## Au3CuZn8 (Fmmm)
r2SCAN results
atomic volume: 16 Å³/atom

## B6Mo2V3 (Cmmm)
r2SCAN results
enthalpy of formation: -0.7 eV per atom

## CsHIKO (P21/m)
r2SCAN+rVV10 results
atomic volume: 29 Å³/atom

## Ge2In6Rh (P-62m)
r2SCAN results
spectral reflectance R(λ) at 450 nm: 73 %
spectral reflectance R(λ) at 550 nm: 72 %
spectral reflectance R(λ) at 633 nm: 71 %
spectral reflectance R(λ) at 650 nm: 72 %

## Hf2IrZr (P4/mmm)
r2SCAN results
L*: 81
CIELAB a* (+ red, − green): 0.00
CIELAB b*: 6
CIELAB chroma C*: 6

## Er2UO6 (Immm)
r2SCAN shifted to the HSE06 gap results
long-wavelength refractive index: 2.28
electronic dielectric constant: 5.18
index of refraction at 589 nm: 2.37
Δn (long-wavelength limit): 0.057
birefringence at a wavelength of 589 nm: 0.062
Abbe number: 17

## Sc3Ni7Al2 (R-3m)
r2SCAN results
remark: metallic, and in good metals electrons carry most of the heat
ratio of bulk to shear moduli (K/G): 1.99
longitudinal wave speed cL: 6.44 km/s
transverse wave speed cT: 3.53 km/s
average elastic wave velocity vm: 3.93 km/s
TD: 491 K
theoretical minimum κL: 1.3 W/m·K

## F6PbRb2 (P-3m1)
r2SCAN results
shear modulus: 14.3 GPa
Young's modulus: 36.6 GPa
Poisson ratio (ν): 0.28
density: 5.20 g/cm³
B: 27.4 GPa
universal anisotropy: 0.12

## SrB2C2 (I4/mcm)
r2SCAN results
bulk modulus: 135 GPa

## SrRh2IrGa4 (R-3m)
r2SCAN results
free-carrier plasma frequency: 3.91 eV
√⟨v_F²⟩: 5.01 ×10⁵ m/s
λ × ρ0: 18.5 ×10⁻¹⁶ Ω m²
lowest plasma frequency ωp: 1.35 eV
ħω_p (max): 4.70 eV
best-axis ρλ: 13.1 ×10⁻¹⁶ Ω m²

## O8PuSrTe2 (C2/m)
r2SCAN+rVV10 shifted to the HSE06 gap results
RI at 589 nm (vibration direction 52° from a): 1.95
real part of the refractive index for E ∥ b at 589 nm: 2.08
n (λ = 589 nm, E at 32° to c): 2.15

## ZrNiAl-type AlPdTb
r2SCAN results
Tb-5d N(EF) per eV per Tb atom: 0.81
Pd-4d N(EF) per eV per Pd atom: 0.19
Al-3p N(EF) per eV per Al atom: 0.63

## Ag2BaInTe4 (I-42m)
r2SCAN+rVV10 results
interband ε2 averaged over 800–2500 nm: 2.6

## SrCaS2 (P4/mmm)
r2SCAN+rVV10 results
11 component of the elastic stiffness tensor in Voigt notation: 108 GPa
12 component of the elastic stiffness tensor in Voigt notation: 46.4 GPa
13 component of the elastic stiffness tensor in Voigt notation: 20.4 GPa
33 component of the elastic stiffness tensor in Voigt notation: 134 GPa
44 component of the elastic stiffness tensor in Voigt notation: 30.9 GPa
66 component of the elastic stiffness tensor in Voigt notation: 56.5 GPa

## Ca5Ag4 (C2/m)
r2SCAN results
number of electrons in occupied 4d states per Ag atom: 9.9
Ag 4d-band center vs. EF (occupied states): -5.15 eV

## AsClS2Sr4 (I4/mmm)
r2SCAN+rVV10 results
me* in the ab plane: 0.38 m₀
electron mass parallel to the c-axis: 0.47 m₀

## CaGaInPd2 (P4/nmm)
r2SCAN results
DOS at EF: 0.46 per eV per atom

## HfIn2Mg (P4/mmm)
r2SCAN results
ε2 at 3 eV excluding the intraband (Drude) term: 17
ε2 at 5 eV excluding the intraband (Drude) term: 11

## AlBi2Cs2K (Ibam)
r2SCAN+rVV10 results
theoretical Eg: 0.8 eV

## AlFeTi (Cmcm)
r2SCAN results
net magnetization: 0.4 μB/atom

## InY3 (Pm-3m)
r2SCAN results
net magnetization: 0.4 μB/atom

## C13H9Cl2N5 (P-1)
r2SCAN+rVV10 results
atomic volume: 11 Å³/atom

## RbAm2Cl8 (C2/m)
r2SCAN+rVV10 results
Am-6d N(EF) per eV per Am atom: 0.019
Am-5f N(EF) per eV per Am atom: 2.14
Cl-3p N(EF) per eV per Cl atom: 0.30

## Ag2Au3S3 (C2)
r2SCAN+rVV10 results
bare conduction-electron plasma energy Ep: 2.11 eV
minimum principal-axis bare plasma energy ħω_p,min: 1.34 eV
lowest plasmon energy: 11.13 eV
total solar absorptance of an opaque surface: 72 %
luminous transmittance T_lum for a 10 nm thin film: 66 %
width of the energy range where the principal components of Re ε differ in sign: 0.13 eV

## LaPt (Cmcm)
r2SCAN results
44 component of the elastic stiffness tensor in Voigt notation: 32.5 GPa
55 component of the elastic stiffness tensor in Voigt notation: 28.6 GPa
66 component of the elastic stiffness tensor in Voigt notation: 14.7 GPa

## Ag2O (Ibam)
HSE06 results
theoretical Eg (direct): 1.23 eV
theoretical E_gap with SO coupling: 0.91 eV
lab value: Ag2O (Pn-3m): band gap 1.2 eV, band gap 1.46 eV (p-type)

## HfMn9W2 (R-3m)
r2SCAN results
DOS at EF: 0.88 per eV per atom

## In3Sn2Sr2 (C2/m)
r2SCAN results
free-carrier plasma frequency: 4.27 eV
√⟨v_F²⟩: 6.75 ×10⁵ m/s
λ × ρ0: 19.3 ×10⁻¹⁶ Ω m²
lowest plasma frequency ωp: 3.61 eV
ħω_p (max): 4.61 eV
best-axis ρλ: 16.4 ×10⁻¹⁶ Ω m²

## AgAu2GaTe4 (I-42m)
r2SCAN+rVV10 results
DOS at EF: 0.59 per eV per atom

## B6TaTi2 (P6/mmm)
r2SCAN results
bulk modulus: 281 GPa

## SbSiTe3 (R-3)
r2SCAN + spin-orbit coupling results
VB spin splitting: 0.00 meV
valence-band spin-splitting coefficient α: 0.00 eV Å
conduction band spin-splitting energy: 0.00 meV
spin-splitting coefficient αCB: 0.00 eV Å

## HgAl2Te3S (P1)
r2SCAN+rVV10 results
Bader volume averaged over Hg sites: 27.9 Å^3
Bader volume averaged over Al sites: 7.6 Å^3
Bader volume averaged over Te sites: 43.7 Å^3
Bader volume averaged over S sites: 34.5 Å^3